* titanium triselenide (TiSe3) (Cmcm), temperature: 600, doping: 21: r2SCAN conductivity mass with 10²¹ electrons per cm³ at 600 K 0.57 mₑ, complexity factor with 10²¹ electrons per cm³ at 600 K 9.5, peak power factor with electrons at 600 K for 10 fs along the best axis 230.0 μW/(cm K²), conductivity mass with 10²¹ holes per cm³ at 600 K 0.99 mₑ, complexity factor with 10²¹ holes per cm³ at 600 K 1.7, peak power factor with holes at 600 K for 10 fs along the best axis 49.4 μW/(cm K²)
* BaCaBi (I4/mmm): PBE with spin-orbit coupling inversion energy by PBE (negative if inverted) 0.16 eV
* Ca2PtO4 (Cmmm), temperature: 300: Boltzmann equation in PET-OMAD, on a structure that the potential relaxed and DFT didn't share of the lattice thermal conductivity that is tunnelling between modes at 300 K by the Boltzmann equation in a learned potential 1 %, share of the heat-carrying phonons' scattering that is by four-phonon collisions at 300 K by the Boltzmann equation in a learned potential 5 %, free path beyond which half of the heat is carried at 300 K by the Boltzmann equation in a learned potential 48.0 nm
* NbCo2Si2 (I4/mmm): PBEsol phonon-limited resistivity at 300 K along the best direction 8.14 μΩ cm, ratio of the highest to the lowest resistivity by direction 2.50, resistivity at 300 K of a square wire 8 nm wide 15.7 μΩ cm
* LiScSe2 (Fd-3m): G0W0@r²SCAN (with r²SCAN's spin-orbit coupling added) theoretical least direct gap by G0W0 with spin-orbit coupling 2.37 eV, theoretical excess of the least direct gap over the band gap by G0W0 with spin-orbit coupling 0.00 eV
* Mg3Al2N4 (P-3m1): r2SCAN volume 11 Å³ per atom
* PbBi2CdO6 (R-3): vdW-DF3-opt2 theoretical least direct gap 1.71 eV
* TiSnO4 (I41md), temperature: 300: Boltzmann equation in PET-MAD, on a structure that the potential relaxed and DFT didn't share of the lattice thermal conductivity that is tunnelling between modes at 300 K by the Boltzmann equation in a learned potential 16 %, share of the heat-carrying phonons' scattering that is by four-phonon collisions at 300 K by the Boltzmann equation in a learned potential 20 %, free path beyond which half of the heat is carried at 300 K by the Boltzmann equation in a learned potential 7.2 nm